First-principles data

According to r²SCAN, Cu at infinite dilution in W$_7$Mo (Im$\bar{3}$m, No. 229) has a solution energy of Cu of 1.46 eV, a solution energy of Cu referenced to its chemical potential at saturation of 1.46 eV, a relaxation volume of the Cu solute of -3.1 Å^3 and an enthalpy of solution at saturation relative to that from the pure element of 0.00 eV.
According to r²SCAN, a dilute Cu solute in Nb2AlB6 (P6/mmm) has a solution energy of Cu of 0.33 eV, a solution energy of Cu referenced to its chemical potential at saturation of 0.96 eV, a relaxation volume of the Cu solute of -2.5 Å^3 and an enthalpy of solution at saturation relative to that from the pure element of 0.63 eV.
According to r²SCAN, Cu at infinite dilution in Nb$_2$C (P$\bar{3}$m1, No. 164) has a solution energy of Cu of 2.54 eV, a solution energy of Cu referenced to its chemical potential at saturation of 2.54 eV, a relaxation volume of the Cu solute of -3.9 Å^3 and an enthalpy of solution at saturation relative to that from the pure element of 0.00 eV.
According to r²SCAN, Cu at infinite dilution in Ti$_2$Si (I4/mcm, No. 140) has a solution energy of Cu of 0.14 eV, a solution energy of Cu referenced to its chemical potential at saturation of 0.49 eV, a relaxation volume of the Cu solute of 0.5 Å^3 and an enthalpy of solution at saturation relative to that from the pure element of 0.35 eV.
At the r²SCAN level, Cu at infinite dilution in MgZr$_5$N$_6$ (C2/m, No. 12) shows a solution energy of Cu of 1.28 eV, a solution energy of Cu referenced to its chemical potential at saturation of 1.28 eV, a relaxation volume of the Cu solute of 1.7 Å^3 and an enthalpy of solution at saturation relative to that from the pure element of 0.00 eV.
According to r²SCAN, a dilute Cu solute in Ti4C3 (C2/m) has a solution energy of Cu of 1.63 eV, a solution energy of Cu referenced to its chemical potential at saturation of 1.67 eV, a relaxation volume of the Cu solute of 11.3 Å^3 and an enthalpy of solution at saturation relative to that from the pure element of 0.04 eV.
According to r²SCAN, Cu at infinite dilution in TaVW (Imma, No. 74) has a solution energy of Cu of 1.35 eV, a solution energy of Cu referenced to its chemical potential at saturation of 1.35 eV, a relaxation volume of the Cu solute of -4.4 Å^3 and an enthalpy of solution at saturation relative to that from the pure element of 0.00 eV.
According to r²SCAN, Cu at infinite dilution in Ta$_5$W$_3$ (P4/mmm, No. 123) has a solution energy of Cu of 0.38 eV, a solution energy of Cu referenced to its chemical potential at saturation of 0.38 eV, a relaxation volume of the Cu solute of -3.0 Å^3 and an enthalpy of solution at saturation relative to that from the pure element of 0.00 eV.
According to r²SCAN, Cu at infinite dilution in Ti$_3$N (R$\bar{3}$c, No. 167) has a solution energy of Cu of 1.87 eV, a solution energy of Cu referenced to its chemical potential at saturation of 2.22 eV, a relaxation volume of the Cu solute of 12.7 Å^3 and an enthalpy of solution at saturation relative to that from the pure element of 0.35 eV.
At the r²SCAN level, Cu at infinite dilution in HfZr$_2$N$_3$ (P$\bar{3}$m1, No. 164) shows a solution energy of Cu of 0.89 eV, a solution energy of Cu referenced to its chemical potential at saturation of 0.89 eV, a relaxation volume of the Cu solute of -0.6 Å^3 and an enthalpy of solution at saturation relative to that from the pure element of 0.00 eV.
At the r²SCAN level, Cu at infinite dilution in Fe$_5$Co$_4$Ge (C2/m, No. 12) shows a solution energy of Cu of 0.55 eV, a solution energy of Cu referenced to its chemical potential at saturation of 0.55 eV, a relaxation volume of the Cu solute of 2.2 Å^3 and an enthalpy of solution at saturation relative to that from the pure element of 0.00 eV.
According to r²SCAN, a dilute Cu solute in Ta2Nb5Co6 (R-3m) has a solution energy of Cu of 0.01 eV, a solution energy of Cu referenced to its chemical potential at saturation of 0.02 eV, a relaxation volume of the Cu solute of 2.2 Å^3 and an enthalpy of solution at saturation relative to that from the pure element of 0.02 eV.
According to r²SCAN, Cu at infinite dilution in NiIr$_7$ (Fm$\bar{3}$m, No. 225) has a solution energy of Cu of 0.32 eV, a solution energy of Cu referenced to its chemical potential at saturation of 0.32 eV, a relaxation volume of the Cu solute of -2.0 Å^3 and an enthalpy of solution at saturation relative to that from the pure element of 0.00 eV.
At the r²SCAN level, Cu at infinite dilution in Ta$_3$AlC (Cmcm, No. 63) shows a solution energy of Cu of 0.31 eV, a solution energy of Cu referenced to its chemical potential at saturation of 1.10 eV, a relaxation volume of the Cu solute of -3.0 Å^3 and an enthalpy of solution at saturation relative to that from the pure element of 0.79 eV.
According to r²SCAN, Cu at infinite dilution in β-V$_2$N has a solution energy of Cu of 2.20 eV, a solution energy of Cu referenced to its chemical potential at saturation of 2.20 eV, a relaxation volume of the Cu solute of 0.6 Å^3 and an enthalpy of solution at saturation relative to that from the pure element of 0.00 eV.
According to r²SCAN, Cu at infinite dilution in FeCo$_4$Ga (C2/m, No. 12) has a solution energy of Cu of 0.21 eV, a solution energy of Cu referenced to its chemical potential at saturation of 0.21 eV, a relaxation volume of the Cu solute of -1.7 Å^3 and an enthalpy of solution at saturation relative to that from the pure element of 0.00 eV.